DFT results

formula	theory	remark	reaction threshold energy from thermochemistry at 0 K [eV]
the gas-phase dissociative ionization e⁻ + RhH2Cl → RhHCl + H⁺ + 2 e⁻	B2GP-PLYP-D3(BJ)//ωB97X-D3(BJ)	not checked against measurements; a species has a lower, rearranged form	16.30